Simulation summary

## gas-phase reaction BiH2(OiPr) → BiH2 + OiPr
CCSD(T)//PBE0-D3(BJ) results
remark: not checked against measurements
bond dissociation enthalpy at 298 K: 240.4 kJ/mol

## Mo(PF2)2(PF3)(ads) → Mo(PF2)2(ads) + PF3(ads) on Mo(110)
harmonic transition-state theory on r²SCAN+rVV10//rev-vdW-DF2 results
remark: the same calculation in rev-vdW-DF2 missed its lab check on barriers; a ligand is bound by another atom than usual; the saddle is mainly another motion than the bond's breaking; a reactant or product has no intact minimum; further bonds break past the saddle
log10 of the forward rate constant in s⁻¹ (200 °C): 11.8
log10 of the forward rate constant in s⁻¹ (300 °C): 11.9
log10 of the forward rate constant in s⁻¹ (400 °C): 12.0

## bare Cu(111), ordered monolayer of the alkyne C8H6 (R-C≡CH → RCC* + ½ H2, R = phenyl), 4.55 molecules per nm², 2 per cell
r²SCAN+rVV10 on rev-vdW-DF2 geometries results
remark: not checked against measurements
reaction energy per molecule (from the uncoated surface and the gas, negative if favourable): -1.33 eV
work function of the uncoated surface: 4.96 eV

## amorphous indium gallium zinc oxide with an atomic ratio of In:Ga:Zn = 3:1:1, O atom (bonded to 2 In, 1 Ga and 1 Zn; 2.96 Å from the defect) at an O vacancy holding one H (charge -1; as H on metal; the missing O was bonded to 2 In and 1 Zn; nearest metals Ga at 1.1 Å, Zn at 1.8 Å, Zn at 2.0 Å, In at 3.3 Å and Zn at 3.4 Å)
r2SCAN results
remark: not checked against measurements; a learned potential made the glass; it may ionize in a larger cell; metals trap two of the electrons, and in HSE06 such forms are almost never as stable as charge +1; without the cell's charged background, about 0.2 eV higher per unit of positive charge; with the core hole its sign may differ
initial-state O 1s binding-energy shift (relative to its element's mean in the defect-free film): 0.21 eV
initial-state O 1s binding-energy shift (relative to the same atom without the defect): -0.09 eV

## AlN(0001) with 75% of the surface Al atoms terminated by NH2 and 25% by NH3, after replacement of 3.0 NH2/nm² with F, 1.00 nm² supercell
HSE06//r²SCAN+rVV10 results
remark: the polar slab has an unscreened field
highest occupied level of the slab's upper half (relative to vacuum): -6.05 eV
lowest unoccupied level of the slab's upper half (relative to vacuum): -1.03 eV

## the gas-phase dissociative electron attachment e⁻ + GaH3(py) → GaH2(py)⁻ + H, py: pyridine
CCSD(T)//ωB97X-D3(BJ) results
remark: not checked against measurements; a ground state's spin is unsure
thermochemical threshold energy at 0 K: 2.81 eV

## organosilicate glass (SiCOH) with CH3/Si = 1/3 (Si30C10O55H30 model), one CO molecule, lowest-energy interstitial site of one cell, centre 3.27 Å from the nearest pristine host atom, shortest contact with the host O···H 2.89 Å, static configuration
r²SCAN+rVV10 results
remark: the glass is a bond-switching model; a lower site may be missing
Bader charge of the molecule: 0.00 e
bond length in the molecule: 1.136 Å
largest displacement of an atom of the glass: 0.09 Å
strain energy of the glass: 0.00 eV

## amorphous indium gallium zinc oxide with an atomic ratio of In:Ga:Zn = 2:1:1, O atom (bonded to 1 In, 1 Ga and 1 Zn; 3.11 Å from the defect) at an O vacancy holding one H (charge +1; as H on metal; the missing O was bonded to 3 In and 1 Zn; nearest metals In at 1.9 Å, In at 2.2 Å, In at 2.3 Å, Ga at 3.5 Å and Zn at 3.5 Å)
r2SCAN results
remark: such values missed their lab check; a learned potential made the glass; includes a lasting rearrangement of the glass
quadrupole coupling C_Q of ¹⁷O: 5.13 MHz
field-gradient asymmetry η: 0.78

## the aqueous equilibrium C2H4N4 ⇌ C2H3N4⁻ + H⁺, ligand, in any protonation state: 3-amino-1,2,4-triazole
r²SCAN-D4/SMD//B3LYP-D4 with no outer waters and a literature proton hydration energy results
remark: the same calculation in ωB97M-V/SMD missed its lab check; the method's mean absolute error on like measurements is 3.4 log units
pKa at 25 °C: 16.8

## chain-C6(ad) → CCCC(ad) + C2(ad) on iridium (211), chain-C6: a chain of bare carbon atoms
r²SCAN+rVV10//rev-vdW-DF2 results
remark: the same calculation in rev-vdW-DF2 missed its lab check
activation barrier from the adsorbed reactant: 1.44 eV

## As incorporated on the Si sublattice where C54-type TiSi2(001) coherently joins O-terminated low-quartz SiO2(0001), substituting for Si 1.3 Å from the interface plane, one solute atom per 0.59 nm², matched at 1:1 surface cells, rotated by 0.1°, SiO2 strained by -2.9% and -3.4%, with a the shortest axis and c the longest
r2SCAN results
remark: not checked against measurements; an idealized interface, with no sites tried inside the SiO2
segregation energy from a substitutional site in bulk TiSi2 (negative if bound): -0.07 eV

## 4H-SiC (P63mc) doped with 7.6×10²⁰ cm⁻³ As (1.56% of the C sublattice), neutral dopant in a periodic supercell, hexagonal site with 4 Si neighbors, undoped r2SCAN lattice parameters, 3m site symmetry, without SOC
r2SCAN results
remark: not checked against measurements; another form is close in energy, and other methods may prefer it
Fermi level above the conduction band edge (undoped host with as many electrons in rigid bands): 0.290 eV
density of states at the Fermi level (undoped host with as many electrons in rigid bands): 5.7e+21 per eV per cm³